First-principles data

Formula & Symmetry & Method & Result \\
\hline
CsTl$_2$NpI$_8$ & P$\bar{1}$, #2 & r²SCAN+U & Tl 6s partial density of states at the Fermi level per eV per Tl atom 0.001; Tl 6p partial density of states at the Fermi level per eV per Tl atom 0.004; Np 6d partial density of states at the Fermi level per eV per Np atom 0.001; Np 5f partial density of states at the Fermi level per eV per Np atom 0.084; I 5p partial density of states at the Fermi level per eV per I atom 0.062 \\
Y$_3$Ag$_2$Au & P4/mmm, #123 & r²SCAN & Y 4d partial density of states at the Fermi level per eV per Y atom 0.71; Ag 4d partial density of states at the Fermi level per eV per Ag atom 0.053; Au 5d partial density of states at the Fermi level per eV per Au atom 0.073 \\